First-principles data

Task: estimate the DFT (PBEsol) result for hexagonal Co<sub>2</sub>Ge (space group No. 194) (at a pressure of 6 GPa).
Answer: density of states within about 0.2 eV of the Fermi energy 1.066 states/eV per atom

Q: What does PBE+D3(BJ) give for orthorhombic Cl<sub>2</sub>InP<sub>2</sub>V (space group No. 38) (remark: doubtful)?
A: The density of states within about 0.2 eV of the Fermi energy is 0.516 states/eV per atom.

Q: What does DFT (PBEsol) give for AlB2-type B<sub>2</sub>Y?
A: The density of states within about 0.2 eV of the Fermi energy is 0.326 states/eV per atom and the mean Fermi speed is 6.068 10⁵ m/s.

Q: What does r2SCAN meta-GGA give for orthorhombic cobalt nickel silicide CoNiSi<sub>2</sub> (space group No. 31) ((100) biaxial strain, ε = +3%)?
A: The density of states within about 0.2 eV of the Fermi energy is 0.361 states/eV per atom.